Computed values

TASK gives B on Si's site with added H near the interface of pseudomorphic Si0.75Ge0.25 on Si(001) (z = 3.4 Å into Si, with z = 0 at interface 1) (remark: one site in one model; shallow levels aren't counted) a charge state stable throughout the band gap of Si0.75Ge0.25 of 0.00 e.